Simulation summary

We ran r2SCAN+rVV10 on tin selenide (SnSe3) [P2_1/m, no. 11] and found that its magnetic moment per atom is 0.00 μB/atom.

When GeSe2 [P-3m1, no. 164] is calculated with vdW-DF3-opt2, the magnetic moment per atom is 0.00 μB/atom.